Simulation summary

Within HSE06+BSE, tetragonal yttrium oxyfluoride (+1.5% shear strain between [110] and [001]) is found to have an EB of the lowest-lying direct exciton of 1.002 eV, an energy of the first bright exciton of 6.121 eV and a BSE refractive index at 589 nm of 1.894. When unstrained YOF (tetragonal, P4/nmm) is measured, the refractive index is 1.728 (at 589 nm, middle principal value).

cubic PdNa2H6 (Fm-3m) (+1% uniaxial strain along [001]) was studied in HSE06+BSE, where its EB of the lowest-lying direct exciton equals 0.778 eV, its energy of the first bright exciton equals 4.193 eV and its BSE refractive index at 589 nm equals 2.186.